Simulation summary

Sc4ZnIn3 in P4/mmm / r2SCAN / Sc 3d orbital occupancy per atom 2.0 / scandium 3d band centre (filled states only, Fermi level at zero) -1.58 eV / Zn 3d orbital occupancy per atom 9.9 / zinc 3d band centre (filled states only, Fermi level at zero) -7.45 eV / In 5s orbital occupancy per atom 1.2 / indium 5s band centre (filled states only, Fermi level at zero) -6.00 eV
PdSnAs in F4̄3m, No. 216 / r2SCAN / As 4s orbital occupancy per atom 1.8 / arsenic 4s band centre (filled states only, Fermi level at zero) -10.71 eV / As 4p orbital occupancy per atom 3.4 / arsenic 4p band centre (filled states only, Fermi level at zero) -3.44 eV